First-principles data

## rock-salt hafnium nitride [Fm-3m], (001) slab, 9.1 Å thick layer
revPBE results
electron work function: 2.29 eV
measured: HfN (Fm-3m): work function = 3.7 eV

## Ti3CN2 [I4/mmm], (001) surface, 12.7 Å film
RPBE results
electron work function: 2.73 eV

## ScAlAs2 [R-3m], (11-20) surface, 5.7 Å film
GGA-PBE results
electron work function: 4.12 eV

## Fe2Ni [I4/mmm], (110) surface, 8.6 Å film
GGA-PBEsol results
electron work function: 4.56 eV